First-principles data

With r2SCAN+rVV10, we obtain for one adsorbed indium atom at a step with a triangular microfacet (B type) on the (111) surface of silver a distance to the nearest Ag atom (at the step's foot) of 2.85 Å, a Bader charge (at the step's foot) of 0.35 e and a magnitude of its Hirshfeld spin moment (at the step's foot) of 0.00 μB.